First-principles data

| compound | system | theory | remark | areal density of contacts from the film's N to the electrode's Si [per nm²] | shortest length of contacts from the film's N to the electrode's Si [Å] | mean length of contacts from the film's N to the electrode's Si [Å] | areal density of contacts from the film's N to the electrode's Co [per nm²] | shortest length of contacts from the film's N to the electrode's Co [Å] | mean length of contacts from the film's N to the electrode's Co [Å] |
|---|---|---|---|---|---|---|---|---|---|
| zero-bias junction of w-Al0.75Sc0.25N(0001) with Si-terminated CoSi2(111) on both sides | 8 cation planes thick, ordered alloy with zigzag chains of the rarer cation, fluorite-type CoSi2 strained to fit the film, abrupt single-domain model, at the interface that the polarization points away from | r2SCAN+rVV10 | not checked against measurements; an electrode reconstructed | 8.4 | 1.79 | 1.83 | 2.8 | 2.11 | 2.11 |